| crystal | space group | system | theory | remark | result |
|---|---|---|---|---|---|
| adsorbate-free Co (0001) facet | - | N atom (bonded to 3 F, and to Co of the surface) of intact adsorbed NF3, areal coverage of 1.19 per square nanometer | r2SCAN+rVV10 | at best metastable, as a reacted form is lower | N–F bond length 1.40 angstrom; adsorbate–substrate bond distance d(N–Co) 2.00 angstrom; height z (z = 0 at the top heavy atom of the adsorbate-free surface) 2.2 angstrom |
| 4H-silicon carbide | P63mc, hexagonal | C(Si)-Mg(Si) pair, 4H polytype, charge -2, on the Si site with 4 C at 1.88 to 1.89 Å, atom: C with 3 Si at 1.80 to 1.81 Å and 1 Mg at 2.08 Å, 2.1 Å from the defect | PBEsol ΔSCF on r2SCAN geometries | such values missed their lab check | C 1s XPS chemical shift vs. the equivalent site in the defect-free crystal -1.94 eV; C 1s BE shift referenced to the mean over C sites in the pristine host -1.97 eV |
| NaCl | Fm-3m | in shear on (110) along [1-10], other stresses relaxed | RPBE | past the first instability in r2SCAN | Cauchy shear stress at 20.1% shear strain 1.49 GPa; Cauchy shear stress at 21% shear strain 1.49 GPa; Cauchy shear stress at 24.5% shear strain 1.46 GPa; Cauchy shear stress at 28% shear strain 1.38 GPa |
| low-cristobalite SiO2(101) carrying 4.9 single (Q³) SiOH groups per 100 Å² | - | reaction O-AlMeCl* + H → O-AlCl(CH2)* + H2 (hydrogen abstraction by a radical; following O-H* + AlMe2Cl → O-AlMeCl* + CH4; the grafted Al is bonded to one O and one OH of the surface), periodic cell with a 1.63 nm² cross section | transition-state theory on RPBE//r2SCAN+rVV10 | not checked against measurements | common logarithm of the reaction rate in s⁻¹ per open site under 1 Torr of reactant gas at 100 °C 2.1; common logarithm of the reaction rate in s⁻¹ per open site under 1 Torr of reactant gas at 200 °C 2.5; common logarithm of the reaction rate in s⁻¹ per open site under 1 Torr of reactant gas at 300 °C 2.8; common logarithm of the reaction rate in s⁻¹ per open site under 1 Torr of reactant gas at 400 °C 3.0 |
| cubic zinc selenide | - | Ge(Zn) center, 1×10²⁰ cm⁻³ of defects in the +2 charge state, neglecting phonon-carrier scattering | r2SCAN + T-matrix and Boltzmann transport | this method missed its lab check on dopants that give free carriers; the defect's scattering is probably a little low; the change in the bonds probably reaches beyond the atoms calculated | mean phonon-defect scattering rate at 0.5 THz (force-constant perturbation only) 0.019 ns⁻¹; mean phonon-defect scattering rate at 1 THz (force-constant perturbation only) 0.34 ns⁻¹; mean phonon-defect scattering rate at 1.5 THz (force-constant perturbation only) 5.8 ns⁻¹; mean phonon-defect scattering rate at 2 THz (force-constant perturbation only) 58 ns⁻¹; mean phonon-defect scattering rate at 3 THz (force-constant perturbation only) 40 ns⁻¹ |
| amorphous gallium zinc oxide with an atomic Ga:Zn ratio of 1:1 | - | Zn atom (neighbours O at 1.97, 2.05, 2.17 and 2.49 Å; H at 1.63 Å; nearest metal Ga at 2.90 Å; 1.63 Å from the defect) at an O vacancy with one H 2.5 Å away (charge -1; as H on metal; the missing O was bonded to 1 Ga and 2 Zn; the metals nearest to the vacant site are Ga at 1.6 Å, Zn at 1.7 Å, Zn at 2.2 Å, Ga at 2.9 Å and Ga at 3.3 Å) | LAK on r2SCAN geometries | such values missed their lab check; a learned potential made the glass; metals trap two of the electrons | ⁶⁷Zn quadrupolar coupling constant C_Q -26.3 MHz; EFG asymmetry parameter η 0.63 |
| reaction Sc(acac)3* → Sc(CH3C(O)CHC(CH2)O)(acac)2* + H* on Sc/Si-terminated ScSi(010) (axes c < a < b) | - | acac: acetylacetonate | r2SCAN+rVV10//rev-vdW-DF2 | this method puts whole depositions too far uphill | ΔE_rxn (species adsorbed separately) -0.44 eV |
| silicon-rich a-SiN:H ([H] = 13 at.%, cell composition Si52N56H16) | - | reaction Si-N + HBr → Si-Br + H-N of one molecule with one Si-N bond, at one 1.78 Å bond picked for a low transition state, with the attacked Si bonded to 3 N and 1 Si, and the leaving N to 3 Si at angles of 103° and 113° to the bond, in the product | r2SCAN+rVV10 | the glass is a bond-switching model; the attacked bond doesn't fully break | QTAIM charge of the attacked Si center 2.58 e; Bader effective charge of the departing N atom -2.04 e; Bader charge on the Br atom of the molecule -0.67 e; net Bader charge on the transferring H 0.46 e |
| cubic silicon | Fd-3m, cubic | Si-site Cr impurity at the 30-degree Shockley partial dislocation, Burgers vector 1/6⟨112⟩, line along ⟨110⟩, glide plane (111), core structure: glide set, with its core atoms paired along the line, one defect per 15.4 Å of line | HSE06 on r2SCAN geometries | the same calculation in r2SCAN missed its lab check | dislocation binding energy with the Fermi level at the middle of the band gap, positive if attractive, defect charge 0 in the bulk and -1 at the dislocation core 0.62 eV; binding energy to the dislocation in charge state 0 (positive = attractive) 0.54 eV; binding energy to the dislocation in charge state -1 (positive = attractive) 0.93 eV |
| Cl elimination from adsorbed Ta(CH3)3Cl2 to adsorbed Ta(CH3)3Cl on Al-terminated Al3Ta(110) already carrying 7.2 Cl/nm² | - | simulation cell of 1.4 nm² in the surface plane | harmonic transition-state theory on r2SCAN+rVV10//rev-vdW-DF2 | the same calculation in rev-vdW-DF2 missed its lab check on clean surfaces' barriers; the surface itself rearranges; the layer rearranges into a lower form than its reference; the layer has a lower arrangement that the search missed; the barrier may be far too high, as the path may not begin at the reactant's lowest pose; counts from the reactant's rearranged layer; may include a further rebuilding of the surface; only an estimate, as no saddle converged; may be too fast, as any rise to the separated fragments isn't counted | log₁₀ of the forward rate constant k_f (s⁻¹) at 200 °C -5.7; log₁₀ of the forward rate constant k_f (s⁻¹) at 300 °C -2.3; log₁₀ of the forward rate constant k_f (s⁻¹) at 400 °C 0.1 |
| amorphous indium gallium oxide with an atomic In:Ga ratio of 3:1 | - | O atom (bonded to 3 In and 1 Ga; 2.84 Å from the defect) at an O vacancy (charge +2; the missing O was bonded to 3 In; nearest metals In at 2.5 Å, In at 2.6 Å, In at 2.9 Å, Ga at 3.1 Å and In at 3.2 Å) | HSE06 on r2SCAN geometries | such values missed their lab check; a learned potential made the glass; includes a lasting rearrangement of the glass | oxygen-17 quadrupolar coupling C_Q -2.16 MHz |
| β-Si3N4(0001) surface with 6.0 NH2 and 6.0 NH groups per nm² | - | N atom (in C4H12N2Si; bonded to 2 C and Si; accepting an H bond from N; one of 2 alike) of the adsorbed product of the step N-SiH(NMe2)2* + H → N-Si(NMe2)2* + H2 (earlier: SiH(NMe2)3 binds at N-H and loses NMe2 as HNMe2), areal coverage of 0.67 per square nanometer | PBEsol ΔSCF on r2SCAN+rVV10 geometries | its lab check passed, but had no case like this; the product may have lower forms | E_B(N 1s) (adsorbate-free surface E_vac = 0, calibrated to one experimental line) 402.81 eV; N 1s core-level shift with respect to the substrate line 2.26 eV |
| the gas-phase protolysis NbH3F2 + H2 → NbH4F + HF | - | - | collision-limit rate theory on PBE0-D3(BJ)//ωB97X-D3(BJ) | the same calculation in ωB97M-V missed its lab check on rates; no saddle was found, and the real rate may be far lower | upper bound on log10 k_HPL at 100 °C (k in cm³/molecule/s) -37.6; upper bound on log10 k_HPL at 200 °C (k in cm³/molecule/s) -31.2; upper bound on log10 k_HPL at 300 °C (k in cm³/molecule/s) -27.0; upper bound on log10 k_HPL at 400 °C (k in cm³/molecule/s) -24.1 |
| reaction Pt(CH2)(CH3)2(Cp)* → Pt(CH3)2(Cp)* + CH2* on Pt(111) | - | - | harmonic transition-state theory on rev-vdW-DF2 | this method missed its lab check on barriers; an adsorbate's ring lies on the surface, and has nearly left its metal | log₁₀ of the forward rate constant k_f (s⁻¹) at 200 °C 10.7; log₁₀ of the forward rate constant k_f (s⁻¹) at 300 °C 11.1; log₁₀ of the forward rate constant k_f (s⁻¹) at 400 °C 11.4; lg(k_rev/s⁻¹) at 300 °C, site-normalised, unit coverages 6.5 |
| the reaction Si2H6* + Cl* → SiH3SiH2* + HCl* on Si-terminated NbSi2(10-12) precovered with 9.1 Cl per nm² | - | 1.53 nm² cell | rev-vdW-DF2 | this method missed its lab check on clean surfaces' barriers; the surface itself rearranges; the layer rearranges into a lower form than its reference; an adsorbed state may be short-lived; it may split as it lands; the layer rearranges into a higher form than its reference, and a lower one may exist; the layer has a lower arrangement that the search missed; the barrier may be too high, as the path starts above the reactants' lowest state; the search may have missed a lower arrangement of the layer; may include a further rebuilding of the surface | activation energy relative to the separately adsorbed reactants 2.34 eV |
| bare non-crystalline Al2O3 | - | one impact of a neutral 35 eV Ar atom, incident along the normal, aimed at a point 0.1 Å from the middle of the widest gap between the top atoms, trajectory axis 0.60 Å from O sitting 1.6 Å below the top and 1.78 Å from Al sitting 1.7 Å below the top, slab temperature 0 K, depth below the host's uppermost atom (above it counts as negative) | r2SCAN molecular dynamics | one trajectory, not a mean; a learned potential made the glass | instantaneous penetration depth of the projectile at 1 fs -1.72 angstrom; instantaneous penetration depth of the projectile at 6 fs -1.07 angstrom; instantaneous penetration depth of the projectile at 11 fs -0.43 angstrom; instantaneous penetration depth of the projectile at 16.1 fs 0.19 angstrom; instantaneous penetration depth of the projectile at 18.3 fs 0.41 angstrom; instantaneous penetration depth of the projectile at 23 fs 0.80 angstrom |
| gaseous n-Si4H10 | - | name: tetrasilane | binary-encounter-Bethe (BEB) theory on G0W0 levels//ωB97X-D3(BJ) | not checked against measurements | Maxwellian EII rate coefficient at kT_e = 2 eV 5.3e-16 m³/s; Maxwellian EII rate coefficient at kT_e = 3 eV 4.6e-15 m³/s; Maxwellian EII rate coefficient at kT_e = 5 eV 3e-14 m³/s; Maxwellian EII rate coefficient at kT_e = 10 eV 1.5e-13 m³/s |
| low-density amorphous InGaZnO4 (4.75 g/cm³) with one O atom replaced by Cl | - | at the oxygen position bound to zinc at 1.95, 2.00 and 2.05 Å and to indium at 2.06 Å before defect formation | hybrid DFT (HSE06) | a learned potential made the glass; not checked against measurements; one site in one model; includes a lasting rearrangement of the glass | energy change on filling the oxygen vacancy from ½Cl2 (charge 0 before and +1 after, Fermi level at the conduction band edge, negative if favourable) -2.03 eV; energy change on filling the oxygen vacancy from ½Cl2 (charge +2 before and +1 after, Fermi level at the conduction band edge, negative if favourable) -2.36 eV |
| zinc-blende GaAs | F-43m | As on Ga's site next to Sn on Ga's site, charge 0, spin 1/2, about Cs symmetry | hybrid DFT (HSE06) | - | total arsenic spin population 0.84 electrons; total gallium spin population 0.16 electrons; total tin spin population 0.01 electrons |
| t-ZrO2 (P42/nmc) | - | coherent with the (101) plane of the polar phase at -1% biaxial strain, in its own most stable orientation | r2SCAN+rVV10 | this method missed its lab check | relative energy with respect to the ferroelectric Pca2_1 film 28.5 meV per formula unit |
| hydroxylated anatase TiO2 (001) facet with 4.7 singly coordinated OH groups per nm² | - | C atom (bonded to 3 H and C) of intact adsorbed BuOH, areal coverage of 0.78 per square nanometer | HSE06 ΔSCF on r2SCAN+rVV10 geometries | not checked against measurements; the real surface's full reconstruction is left out | core-level C 1s binding-energy shift (relative to C bonded to 3 H and C in gaseous BuOH) -0.25 eV |
| Si diffusion along the coincidence interface of Cu(111) with N-terminated TiN(111) | - | matched at 4:3 surface cells, rotated by 30°, TiN strained by -2.4% and -2.4% | DFT (PBEsol) | the same calculation in r2SCAN missed its lab check; an idealized interface | E_m(Si_Cu–V_Cu) along [-101] 0.78 eV; E_m(Si_Cu–V_Cu) along [1-21] 0.78 eV |
| magnesium aluminate spinel | - | Si(i) center, Δμ_i = 0 for all elements, relative to the elemental phases | rev-vdW-DF2 with HSE06 band edges | a lower state may be missing; the guest may have taken a host atom's site; an unsure finite-size correction; not checked against measurements | formation energy for E_F in the middle of the band gap 4.28 eV; most stable charge state with the Fermi level at midgap 4 e |
| S_O near the a-HfO2/monolayer WS2 interface | - | 1.3 Å deep in the a-HfO2 layer measured from interface 1, bonded to 3 Hf | HISS | one site in one model; shallow levels aren't counted; includes a wider rearrangement of the stack | q_stable at E_F = E_V(monolayer WS2) 2 e; ground-state defect charge q with ε_F at the monolayer WS2 conduction-band minimum 0.00 e |
| ZB indium phosphide | - | Be(In)-Sn(In) pair, charge 0, Cs symmetry, local vibrational mode: the highest of 6 | RPBE at r2SCAN's lattice | - | harmonic mode frequency ω (64-site supercell, Brillouin zone sampled at one point) 487 cm^-1 |
| interstitial H in non-crystalline In-Sn oxide of metal ratio In:Sn = 1:1 | - | avg. over sites | hybrid DFT (HSE06) | a learned potential made the glass; not checked against measurements; in r2SCAN it would probably ionise first at some sites; a larger cell would probably lower r2SCAN's barrier at some sites | smallest activation energy for an elementary H jump between metal cations, charge state -1 0.82 eV |
| bare Al(111) | - | reaction SiH3(NiPr2) → SiH3* + NiPr2* (dissociative adsorption), 1.10 nm² cell | r2SCAN+rVV10 | - | TS bond length of the Si–N bond that is cleaved 2.43 angstrom; minimum possible magnitude of the imaginary frequency at the saddle point 59 cm^-1 |
| gas-phase oxidative addition Ir(EtCp)(CO) + H2O → IrH(EtCp)(OH)(CO) | - | - | r2SCAN-D4//ωB97X-D3(BJ) | the same calculation in ωB97M-V missed its lab check on activation energies; strong spin-orbit coupling is left out | H(TS) − H(separated reactants) at 298 K on the triplet (S = 1) surface 99.9 kJ/mol |
| amorphous indium zinc oxide with an atomic In:Zn ratio of 1:3 | - | In atom (with a share of the trapped electrons; neighbours O at 2.03, 2.15 and 2.17 Å; nearest metal Zn at 2.50 Å; 1.77 Å from the defect) at an O vacancy with one H 3.4 Å away (charge -1; as H on metal; the missing O was bonded to 4 Zn; the metals nearest to the vacant site are In at 1.8 Å, Zn at 1.9 Å, Zn at 1.9 Å, Zn at 2.7 Å and Zn at 3.1 Å) | DFT (r2SCAN) | a learned potential made the glass; it may ionize in a larger cell; metals trap two of the electrons, and in HSE06 such forms are almost never as stable as charge +1 | n_s(defect) − n_s(no defect) within the same atom's sphere 0.16 |
| third transition state in the aqueous cleavage of the Si-N bond of Si(NH2)(OH)2-N(SiH3)2 (a cluster model of silicon nitride) by HF2⁻ with NH4⁺ | - | 3 further explicit waters, etchant at 1 mol/L, its parts already together, associative path; at this point: H transfer | ωB97M-V/SMD//B3LYP-D4 | - | Si–N(leaving group) Wiberg bond index 0.49; partial charge on the central Si from IAO population analysis 1.85 e; IAO partial charge of the leaving nitrogen atom -1.19 e |
| amorphous In-Ga oxide (In:Ga = 1:5) | - | O atom (bonded to 3 Ga; 3.67 Å from the defect) at interstitial H (charge +1; as a hydroxyl; nearest metals Ga at 2.4 Å, In at 2.6 Å, Ga at 2.7 Å, Ga at 2.9 Å and Ga at 3.0 Å) | DFT (r2SCAN) | such values missed their lab check; a learned potential made the glass | oxygen-17 quadrupolar coupling C_Q 4.32 MHz; EFG asymmetry parameter η 0.44 |
| aqueous reaction of water with the SiGe model cluster GeH2(SiH3)-SiH3 that breaks the Ge–Si bond | - | 6 additional explicit water molecules, pure water, direct pathway without an adduct | ωB97M-V/C-PCM//B3LYP-D4 | this method missed its lab check; no saddle was found, so a constrained structure stands in for it | Gibbs energy of the first transition state relative to the separated reactants (Ge-O forms, Ge-Si breaks and 2 H transfers, 25 °C) 204.5 kJ/mol |